DFT results

r²SCAN predicts that Zr4CuGe (I422, #97) has a G-modulus of 42 GPa and an E of 112 GPa.
RPBE gives NdAg6Zn6 (Immm, #71) (remark: −0.28 eV and +0.22 eV on other faces) an energy of oxygen adsorption with the revised Perdew–Burke–Ernzerhof (RPBE) functional of -0.60 eV.
r²SCAN predicts that the (010) surface of Fe2CoAl8 (C2/m) has a surface energy of 1.52 J m-2.
r²SCAN predicts that Y2Zn2Te (P-6m2) has a D_calc of 5.94 g/cm3, an E_hull (compound itself excluded from the hull) of 0 meV/atom, an E_coh of 3.59 eV/atom and an electronic DOS g(EF) of 0.58 per eV per atom.
r2SCANh predicts that La7HoAg8O16 (P-1, #2) (remark: 4f levels left out) has a calculated Eg of 3.96 eV.
r2SCANh gives Na2Ni7O14 (P-1) a calculated minimum vertical gap between the valence and conduction bands of 1.53 eV, a D_calc of 4.28 g/cm3 and an E_hull (compound itself excluded from the hull) of 50 meV/atom.
r2SCAN+rVV10 gives the Co2NbGa (211) surface (P4/mmm, #123) a surface energy of 2.57 J m-2.
r2SCAN+rVV10 gives the Sr2Ga2O5 (100) surface (Pbca, #61) an ionization potential (IP) of 5.00 eV.